r2SCAN+rVV10 gives R-3c LaAlO3(10-14) on Pnma GeSe(001) an ideal work of separation of 0.743 J m⁻², a shortest interatomic distance across the interface of 1.85 angstrom and an interface dipole of -0.106 eV.